Calculated properties

With DD-r2SCAN, we obtain for a defect pair of a Mg-on-Ga substitution and a N vacancy in hexagonal GaN (overall spin moment 0 μB when the defect charge is +2, 1 μB when it is +1) (remark: one charge is never the lowest (negative U)) a mass-weighted displacement ΔQ between the charge states (+2/+1) of 3.73 amu^½ Å and a largest displacement of an atom between the charge states (+2/+1) of 0.24 Å. Calculations on a defect pair of a N-on-C substitution and N at an interstitial site in 4H-SiC (at the k site of C, total magnetic moment 0 μ_B for q = +2 and 1 μ_B for q = +1) with HISS (remark: the pair isn't bound at some charges) yield a mass-weighted displacement ΔQ between the charge states (+2/+1) of 0.82 amu^½ Å and a largest displacement of an atom between the charge states (+2/+1) of 0.09 Å.